{"formula": "Nb2MoO8", "sg": "P1", "case": "Ti on Nb's site, site 1a at 0 0 0", "xc": "r2SCAN with HSE06 band edges", "no. of unpaired electrons for defect charge +2": 1, "no. of unpaired electrons for defect charge +1": 0.00, "no. of unpaired electrons for defect charge -1": 0.00}
{"formula": "GeSe2O6", "sg": "Pa-3, cubic", "case": "sulfur substitutional on oxygen (SO)", "xc": "r2SCAN with HSE06 band edges", "remark": "further charges may be stable", "no. of unpaired electrons for defect charge +4": 0.00, "no. of unpaired electrons for defect charge +2": 0.00, "no. of unpaired electrons for defect charge +1": 1, "no. of unpaired electrons for defect charge 0": 0.00, "no. of unpaired electrons for defect charge -1": 1, "no. of unpaired electrons for defect charge -2": 0.00}